First-principles data

Calculations on the gas-phase ligand exchange Ru(C2H5)Cp(CO)2 + SiH2I2 → RuCpI(CO)2 + SiH2ICH2CH3 with r²SCAN-D4//ωB97X-D3(BJ) (remark: not checked against measurements) yield a reaction enthalpy at 298 K of -61.1 kJ/mol.
Calculations on an H interstitial defect near the Al2SiO5–GaN(0001) interface (depth 3.3 Å in amorphous Al2SiO5 from interface 2 (N-polar (000-1) GaN/a-Al2SiO5), q = +1: bonded to 1 O, q = -1: bonded to 2 Al) with hybrid DFT (HSE06) (remark: one site in one model; includes a wider rearrangement of the stack; not converged with the cell's size; this method missed its lab check) yield an effective correlation energy U (charge 0) of -4.27 eV.
With DFT (r2SCAN), we obtain for vacancy-assisted bismuth migration in Ni2Al3 in P-3m1 (initial Bi substitution on the Ni sublattice with an Ni vacancy, most stable pair places Bi on an Al site, chemical-potential bounds set by the pure elements or zero vacancy formation energy, no other compounds considered) (remark: this method missed its lab check; an upper bound; diffusion in real samples may be far faster) an activation energy of diffusion with equilibrium vacancies (Ni-rich) of 3.31 eV and an activation energy of diffusion with equilibrium vacancies (Al-rich) of 1.71 eV.
With HSE06 on r²SCAN geometries, we obtain for a Zn atom (bonded to 4 O; 2.90 Å from the defect) at interstitial H (charge -1; as a hydroxyl; nearest metals Zn at 2.4 Å, Zn at 2.9 Å, In at 2.9 Å, Zn at 2.9 Å and In at 3.0 Å) in amorphous In-Zn oxide (In:Zn = 1:3) (remark: such values missed their lab check; a learned potential made the glass; it may ionize in a larger cell; metals trap two of the electrons, and in HSE06 such forms are almost never as stable as charge +1; includes a lasting rearrangement of the glass) a quadrupole coupling C_Q of ⁶⁷Zn of 18.5 MHz.
With optB88-vdW//rev-vdW-DF2, we obtain for the dissociation of adsorbed Al(CH3)3 into adsorbed Al(CH3)2 and CH3 on the Al-terminated NiAl(100) surface (remark: the same calculation in rev-vdW-DF2 missed its lab check; it probably has a faster way to split; an earlier saddle may be higher; the top lies below the separated reactants or products) an activation barrier from the adsorbed reactant of -0.01 eV and an energy of the transition state relative to the gas-phase reactant of -1.48 eV.
Calculations on the Sb_Hf defect in zircon-type HfSiO4 (charge 0, spin 1/2, about D2d symmetry, nucleus: Si with 4 O at 1.62 to 1.63 Å, 3.63 Å from the atom with the most spin, mean of 4 alike) with PBEsol on HSE06 geometries (remark: this charge is never the stable one) yield a net spin on the atom (in its Voronoi cell) of 0.005 electrons.
Calculations on the reaction Si-O + HCl → Si-Cl + H-O of one molecule with one Si-O bond in BSG oxide with a 4:15 B-to-Si atomic ratio (simulation cell Si30B8O72) (attack on Si bonded to 4 O, cleaving one typical 1.62 Å bond to O that bridges 2 Si at 130°) with r²SCAN+rVV10 (remark: not checked against measurements; the glass is a bond-switching model) yield an energy of the molecule beside the bond before it reacts (relative to the free gas and the empty glass) of 0.61 eV.
With DFT (r2SCAN), we obtain for an O atom (neighbours In at 2.06 Å (which has 5 O), In at 2.09 Å (6 O), In at 2.09 Å (6 O); 2.95 Å from the defect) at an O vacancy (charge 0; the missing O was bonded to 4 In; nearest metals In at 1.7 Å, In at 2.0 Å, In at 2.5 Å, In at 2.9 Å and Zn at 3.7 Å) in amorphous indium gallium zinc oxide with an atomic ratio of In:Ga:Zn = 10:1:1 (remark: not checked against measurements; a learned potential made the glass; with the core hole its sign may differ) an initial-state O 1s binding-energy shift (relative to its element's mean in the defect-free film) of -0.04 eV and an initial-state O 1s binding-energy shift (relative to the same atom without the defect) of 0.23 eV.
Calculations on the reaction TiCl4 → TiCl3* + Cl* (dissociative adsorption) on uncovered rutile TiO2(110) (1.15 nm² surface cell) with r²SCAN+rVV10 (remark: sensitive to the slab's thickness) yield a length of the new Ti-O bond in the product of 1.77 Å and a length of the new Cl-Ti bond in the product of 2.23 Å.
Calculations on a nearest-neighbor C_O–Sc_Zr pair in monoclinic ZrO2 in P2_1/c (charge +1, spin 1, on the O site with 3 Zr at a mean 2.09 Å, about C1 symmetry, nucleus: O with 3 Zr at 2.04 to 2.13 Å, 2.74 Å from the atom with the most spin) with r²SCAN on HSE06 geometries (remark: in a test radical the isotropic part was over 25% off the all-electron value) yield an isotropic ¹⁷O hyperfine coupling a of -9.38 MHz and an axial ¹⁷O hyperfine coupling b (A∥ = a + 2b) of -3.60 MHz.
With HSE06 on r²SCAN geometries, we obtain for an O atom (bonded to 2 Ga and 1 Zn; 3.00 Å from the defect) at interstitial H (charge -1; as H on metal; nearest metals Ga at 1.5 Å, Ga at 2.5 Å, Ga at 2.8 Å, Ga at 2.9 Å and Ga at 2.9 Å) in amorphous Ga-Zn oxide (Ga:Zn = 5:1) (remark: such values missed their lab check; a learned potential made the glass; usually not the lowest form at this charge; includes a lasting rearrangement of the glass; the sign means little, as η is near 1) a quadrupole coupling C_Q of ¹⁷O of 4.81 MHz.
Calculations on Zn migration by the vacancy mechanism in HfC in Fm-3m (on C's site, paired with a vacancy of C, rich limits set by the pure elements or spontaneous vacancies, ignoring other compounds) with optB86b-vdW on r²SCAN geometries (remark: the same calculation in r2SCAN missed its lab check; diffusion in real samples may be far faster) yield an activation energy of diffusion with equilibrium vacancies (Hf-rich) of 3.63 eV and an activation energy of diffusion with equilibrium vacancies (C-rich) of 5.04 eV.
With RPBE on rescaled r²SCAN geometries, we obtain for a free-standing 0.94 nm diameter [100] nanowire of Cu3Al in Pmmn (with the a axis shorter than b, 24 atoms per repeat, as Al6Cu18, 300 K, current along the wire) (remark: not checked against measurements) a ballistic conductance of 8.82 G₀, a ballistic conductance per cross-sectional area of 0.947 ×10¹⁵ S/m², a ratio to the bulk's ballistic conductance per area of 0.935 and a ratio to the bulk's conductivity (at the same constant relaxation time) of 0.829.
Calculations on RuCp2 adsorbed on Cu(100), with half a layer of Cl in fourfold hollows (c(2×2)) (intact molecule, surface coverage 0.99 nm^-2) with r²SCAN+rVV10 yield a shortest nonbonded distance from adsorbate H to surface Cl of 2.88 Å.
Calculations on the post-reaction adduct of the gas-phase exchange reaction PtCl2(CO)2 + Al(N(CH3)2)3 → Pt(N(CH3)2)Cl(CO)2 + Al(N(CH3)2)2Cl (spin singlet) with ωB97X-D3(BJ) yield an entropy at 298 K and 1 bar relative to the separated reactants of -198.6 J/(mol K), a Pt-N distance (additional bond between the two reactants) of 2.10 Å, a Pt-N Mayer bond order (additional bond between the two reactants) of 0.49, a Cl-Al distance (additional bond between the two reactants) of 2.15 Å, a Cl-Al Mayer bond order (additional bond between the two reactants) of 1.01 and a total Hirshfeld charge on the first reactant's atoms of 0.12 e.
Calculations on a parallel bilayer of CdI2-type CaBr2 sliding from AbC AbC to AbC BcA stacking (sites lettered from the bottom, anions in capitals) with r²SCAN+rVV10 yield a lattice constant (fixed at the lone layer's) of 4.223 Å.
With HSE06 ΔSCF on r²SCAN+rVV10 geometries, we obtain for a surface Mg atom (bonded to 5 O, and to O of the adsorbate; 0.1 Å above the adsorbate-free surface's top heavy atom; one of 4 alike) beside intact adsorbed Si(OEt)4 on bare MgO(100) (coverage 0.71 per nm²) (remark: its lab check passed, but had no case like this) a core-level Mg 2p3/2 binding-energy shift (relative to the substrate's own line) of 0.66 eV.
Calculations on the C_i defect in monoclinic Ga2O3 (charge +1, spin 1/2, about C1 symmetry, nucleus: Ga with 6 O at 1.91 to 2.10 Å, 2.76 Å from the atom with the most spin) with DD-PBE0 on HSE06 geometries (remark: this charge is never the stable one; the isotropic part lacks core polarization) yield an isotropic ⁶⁹Ga hyperfine coupling a of 80.9 MHz and an axial ⁶⁹Ga hyperfine coupling b (A∥ = a + 2b) of 2.18 MHz.
Calculations on Si3H8 on Si-terminated IrSi(011) (cell axes b < a < c) pre-covered with 5.1 F/nm² (surface cell area 1.57 nm²) with rev-vdW-DF2 (remark: an adsorbed state may be short-lived; it may split as it lands) yield a shortest bond from adsorbate H to surface Ir of 1.91 Å, a longest Si-H bond length within the adsorbate of 1.58 Å and a longest Si-Si bond length within the adsorbate of 2.37 Å.
Calculations on gaseous SiMe3(vinyl) (name: vinyltrimethylsilane) with G0W0@ωB97X-D3(BJ)//ωB97X-D3(BJ) (remark: not checked against measurements) yield a binding energy of occupied level 11 (counted from the highest, with levels of like energy grouped) of 22.0 eV, a binding energy of occupied level 12 (counted from the highest, with levels of like energy grouped) of 22.8 eV and a binding energy of occupied level 13 (counted from the highest, with levels of like energy grouped) of 24.0 eV.
With ωB97M-V/SMD//B3LYP-D4, we obtain for the third transition state in the aqueous cleavage of the Si-N bond of Si(OH)F2-NHSiH3 (a cluster model of silicon nitride) by HF2⁻ with NH4⁺ (3 further explicit waters, etchant at 1 mol/L, its parts already together, associative path; at this point: Si-O forms) a Si-N Wiberg bond order (bond to the leaving group) of 0.44, an intrinsic atomic orbital charge on the central Si of 1.97 e, an intrinsic atomic orbital charge on the leaving N of -0.94 e and a Si-O Wiberg bond order (forming bond) of 0.12.
Calculations on a nearest-neighbor As_B–Be_B pair in c-BAs (lowest-energy configuration for each charge state) with DD-r²SCAN (remark: not checked against measurements) yield a relaxation volume (charge -1, Fermi level at the valence band top) of 23.2 Å³, a relaxation volume (charge -1, Fermi level at the conduction band bottom) of 24.2 Å³, a slope of the formation energy with tensile biaxial strain in the (001) plane (charge -1, Fermi level at the valence band top, minimum over orientations) of -331 meV/%, a slope of the formation energy with tensile biaxial strain in the (001) plane (charge -1, Fermi level at the valence band top, maximum over orientations) of -304 meV/%, a slope of the formation energy with tensile strain under uniaxial stress along [110] (charge -1, Fermi level at the valence band top, minimum over orientations) of -191 meV/% and a slope of the formation energy with tensile strain under uniaxial stress along [110] (charge -1, Fermi level at the valence band top, maximum over orientations) of -119 meV/%.
With r²SCAN+rVV10, we obtain for CH4 adsorbed on bare WC(0001), ending in W (coverage 1.14 per nm², intact) a net Bader charge on the adsorbate of -0.03 e and a work function change on adsorption of -0.24 eV.
Calculations on NH3 on NH-precovered Ir(211) (9.1 NH/nm²) (surface cell area 1.09 nm²) with RPBE//rev-vdW-DF2 (remark: the same calculation in rev-vdW-DF2 missed its lab check on clean surfaces) yield an adsorption energy (negative if bound) of -0.29 eV and a change in adsorption energy from the clean surface (positive if weaker) of 0.66 eV.